With HSE06 on r²SCAN+rVV10 geometries, we obtain for a vacuum-separated ZrO$_2$ (100) slab containing 6 cation planes and constructed from the nonpolar orthorhombic structure (space group Pbcn) ((a, b, c) = (5.0, 5.6, 5.2) Å for indexing, 2:1 F-for-O exchange on both faces, 1 O replaced per face per 29 Å² cell) (remark: not checked against measurements; the Pbcn crystal isn't quite a minimum; the k-mesh can miss a band edge) an average bulk-based EA of the two surfaces of 3.62 eV.